Calculated properties

According to GFN1-xTB (tight binding), orthorhombic GaB4N3P2 in Imm2, #44 (remark: without LO-TO splitting) has a highest optical phonon frequency at Γ of 936 cm^-1.

At the DFT-r2SCAN level, tetragonal AgAl3As2Te2 in P-4m2, #115 (biaxial ε∥ = -0.8%, (100) plane) (remark: without LO-TO splitting) shows a highest optical phonon frequency at Γ of 380 cm^-1.

According to PET-OMat-S (machine-learned potential), trigonal K2ThSb2 in P-3m1, #164 (remark: without LO-TO splitting) has a highest optical phonon frequency at Γ of 140 cm^-1.

According to DFT-r2SCAN, alpha-SnS in Pnma (remark: without LO-TO splitting) has a highest optical phonon frequency at Γ of 294 cm^-1.

According to DFT (LDA), tetragonal Tl2SbBi in I-42d, #122 (remark: without LO-TO splitting) has a highest optical phonon frequency at Γ of 148 cm^-1.

According to DFT-r2SCAN, orthorhombic Mn2B2Si in Cmmm, #65 (biaxial ε∥ = -2.4%, (001) plane) (remark: without LO-TO splitting) has a highest optical phonon frequency at Γ of 1031 cm^-1.

According to DFT-PBEsol, monoclinic NaIn2GaI4 in P2/m, #10 (uniaxial strain ε = -1.5% along [001]) (remark: without LO-TO splitting) has a highest optical phonon frequency at Γ of 130 cm^-1.

At the DFT-PBEsol level, rhombohedral PbHg4SeTe4 in R3m, #160 (in the unit cell of CdHg4SeTe4) (remark: without LO-TO splitting) shows a highest optical phonon frequency at Γ of 155 cm^-1.

According to DFT-PBEsol, monoclinic MgGa2Se2Te2 in C2, #5 (biaxial ε∥ = -1%, (100) plane) (remark: without LO-TO splitting) has a highest optical phonon frequency at Γ of 270 cm^-1.

According to DFT-r2SCAN, monoclinic Ca2MgN2 in C2/m, #12 (biaxial ε∥ = +0.5%, (001) plane) (remark: without LO-TO splitting) has a highest optical phonon frequency at Γ of 571 cm^-1.

At the DFT (LDA) level, Mg2Sc6N in Fm-3m (remark: without LO-TO splitting) shows a highest optical phonon frequency at Γ of 438 cm^-1.

At the DFT-r2SCAN level, tetragonal Cs2BiOF5 in I4mm, #107 (remark: without LO-TO splitting) shows a highest optical phonon frequency at Γ of 685 cm^-1.